formula & symmetry & system & functional & result \\
\hline
hexagonal CsNbMo2S6 & #189 & - & r2SCAN+rVV10 & theoretical direct gap E_g^dir 1.32 eV \\
monoclinic TaCI & #12 & - & r2SCAN+rVV10 & E_form -0.20 eV/atom \\
tetragonal ordered Be3As1.5P0.5 & #137 & - & r2SCAN+rVV10 & E_form -0.21 eV/atom \\
rhombohedral CuRuO2 & #166 & - & DFT (r2SCAN) & V/N 11.2 Å^3/atom \\
triclinic LiMnAlH7 & #1 & non-spin-polarized & DFT (r2SCAN) & density 1.78 g/cc; cohesive energy of the solid 2.60 eV/atom \\
CsSn2Cl5 & I4/mcm & - & DFT-PBEsol & E_form -1.35 eV/atom \\
monoclinic Li3Mn2Ga3O8 & #6 & - & r2SCAN+U & E_form -2.17 eV/atom \\
ZnFeVO4 & Imma & - & r2SCAN+U & density 5.25 g/cc; formation energy ΔE_cp relative to the most competing phases -4 meV per atom \\